| Formula | Symmetry | Case | Method | Remark | Result |
|---|---|---|---|---|---|
| triclinic In₈Al₁₆O₃₅(CO) | P1, triclinic | - | DFT-r2SCAN | - | ρ_calc 5.28 g cm⁻³; energy of cohesion 5.65 eV per atom |
| tetragonal ordered CdTe₀.₅Se₀.₂₅S₀.₂₅ | I4̄2m, tetragonal | - | DD-RSH-CAM with spin-orbit coupling | - | calculated lowest direct band-to-band transition energy minus band gap in DD-RSH-CAM 0.00 eV |
| monoclinic Mg₂CdTe₃ (magnesium cadmium telluride) | Cc, monoclinic | start: r²SCAN | G0W0 from r2SCAN | - | minimum direct G0W0 band gap (r2SCAN starting point) 3.23 eV; difference between the direct and fundamental band gaps (G0W0 from r2SCAN) 0.00 eV |
| cubic ordered Ge₀.₁₂₅Si₀.₈₇₅ | P4̄3m, cubic | - | optB86b-vdW | - | ρ_calc 2.71 g cm⁻³; energy relative to competing phases 5 meV/atom |
| tetragonal Mg₂Ir₅ZnB₂ (magnesium iridium zinc boride) | P4/mbm, tetragonal | - | DFT-r2SCAN | - | elongation of the Wulff polyhedron 1.14; flatness of the minimum-surface-energy crystal shape 1; percentage area of the main crystallographic form in the equilibrium habit 38 %; weighted surface energy of the Wulff shape 2.138 J/m²; nanoparticle formation energy (size 5 nm) -0.289 eV per atom; Wadell sphericity of the Wulff polyhedron 0.95 |
| cubic MgRu₂Sb (magnesium ruthenium antimonide) | Fm3̄m, cubic | - | DFT-PBEsol | - | shear modulus 104 GPa; elastic modulus 263 GPa |
| tetragonal ScZr₂Sb (scandium zirconium antimonide) | P4₂/mmc, tetragonal | (211) surface plane | DFT-PBEsol | - | workfunction 3.5 eV |
| orthorhombic DyCr₆Ge₆ (dysprosium chromium germanide) | Amm2, orthorhombic | - | DFT-r2SCAN | - | ρ_calc 7.37 g cm⁻³; energy relative to competing phases -26 meV/atom; electronic density of states at the Fermi level N(EF) 0.32 per eV per atom |
| orthorhombic ZrOsSi (zirconium osmium silicide) | Pnma, orthorhombic | (112) surface plane | DFT-r2SCAN | - | workfunction 4.3 eV |
| chalcopyrite cadmium tin phosphide | I4̄2d, tetragonal | V_Cd[0] center | r2SCAN+rVV10 | - | vacancy-induced change in total magnetic moment 0.00 μB |
| cubic Er₃AlN (erbium aluminum nitride) | Pm3̄m, cubic | - | DFT-r2SCAN | - | bulk elastic modulus 102 GPa |
| monoclinic Sc₈MgC₅ (scandium magnesium carbide) | C2/m, monoclinic | - | DFT-r2SCAN | - | shear modulus 52 GPa; elastic modulus 132 GPa |
| monoclinic TlTeS | P2₁/c, monoclinic | carriers: holes | HSE06 with spin-orbit coupling where it matters, at 300 K | - | valence-band DOS effective mass md* from HSE06 0.33 m_0 |
| tetragonal Rh-Hf-In compound Rh₂HfIn(100) slab | I4/mmm, tetragonal | - | DFT-r2SCAN | - | surface formation energy 1.9 J/m² |
| Ag10Si3S11 | P-1 | - | DFT-HSE06 | - | cell volume per atom 21 Å³ per atom |
| Y2Ni2Cu | Immm | (001) surface, no spin | DFT-r2SCAN | - | surface formation energy 1.3 J/m² |
| tetragonal Zn₄O₃S | I4̄2m, tetragonal | - | DFT-HSE06 | - | calculated band-gap energy 2.4 eV |
| scheelite-type YVO4 | I41/a | (001) surface | DFT-r2SCAN | - | ionization potential (IP) 7.6 eV |
| rhombohedral InNbO₃ (indium niobium oxide) | R3̄, rhombohedral | - | HSEsol | - | calculated band-gap energy 1.4 eV |
| triclinic BiMnO(AsO₄) | P1̄, triclinic | - | DFT-r2SCAN | - | site magnetic moment (max.) 4.16 μB; μ0M 0.00 T; ferromagnetic stabilization energy relative to the lowest competing magnetic order -8 meV per magnetic atom |
| ScZr3N | Pm-3m | - | DFT-r2SCAN | - | ρ_calc 5.80 g cm⁻³; energy relative to competing phases 105 meV/atom; energy of cohesion 5.95 eV per atom; electronic density of states at the Fermi level N(EF) 0.89 per eV per atom |
| monoclinic Ag₂ZrTe₃ (silver zirconium telluride) | C2/m, monoclinic | - | DFT-HSE06 | - | calculated smallest valence-to-conduction band separation at the same k-point 1.16 eV; calculated band gap with SOC 0.86 eV |
| monoclinic Zn₇BeTe₈O₃₂(010) slab | C2, monoclinic | - | DFT-r2SCAN | - | surface formation energy 0.7 J/m² |
| tetragonal GdZrCu₄Si₄ (gadolinium zirconium copper silicide) | P4/mmm, tetragonal | - | DFT-r2SCAN | - | ρ_calc 6.82 g cm⁻³; energy relative to competing phases 15 meV/atom; energy of cohesion 4.94 eV per atom; electronic density of states at the Fermi level N(EF) 0.22 per eV per atom |
| Ti7Al24Sb | P4/mmm | (001) surface | DFT-r2SCAN | - | surface formation energy 1.5 J/m² |
| CdSnSb2 | I-42d | - | HSE06+D3 | - | calculated smallest valence-to-conduction band separation at the same k-point 0.41 eV; calculated band gap with SOC 0.18 eV; ρ_calc 5.95 g cm⁻³; energy relative to competing phases 38 meV/atom |
| tetragonal Ir-Nb-Al compound Ir₂NbAl(213) slab | I4/mmm, tetragonal | - | DFT-r2SCAN | - | workfunction 4.6 eV |
| rhombohedral Ba₂LuBiO₆ (barium lutetium bismuth oxide) | R3̄, rhombohedral | - | DFT-r2SCAN | - | net spin moment 0.0 Bohr magnetons per atom |
| tetragonal Cu₂MgGeTe₄ | I4̄2m, tetragonal | - | r2SCAN+rVV10 | - | heat of formation -0.3 eV per atom |
| monoclinic Sn₃S₄ (tin sulfide) | C2/m, monoclinic | - | G0W0 with spin-orbit coupling | - | calculated band-gap energy 0.8 eV |
| tetragonal Ca-Au-Zn compound CaAu₄Zn₂ | I4/mmm, tetragonal | - | DFT-r2SCAN | - | net spin moment 0.0 Bohr magnetons per atom |
| monoclinic Th₂Zr₃Si₄ (thorium zirconium silicide) | P2₁/c, monoclinic | (110) surface plane | RPBE | on the ThSi2 side of (110), next to Si, Th and Zr | activation barrier Ea for N₂(ads) dissociation calculated with the RPBE functional 0.88 eV; DFT-RPBE transition state energy for dissociative chemisorption of N₂ -1.1 eV; RPBE dissociative adsorption energy of N₂ (adjacent fragments) -3.85 eV |